Computed values

Calculations on oxygen vacancy with incorporated nitrogen near the interface between amorphous Al2O3 and the amorphous InGaZn4O7 beneath it (0.2 Å into the a-InGaZn4O7 from interface 2) with HSE06 (remark: one site in one model) yield a largest Hirshfeld-projected spin on any one atom, an N atom, charge state +2 of 0.58 μB.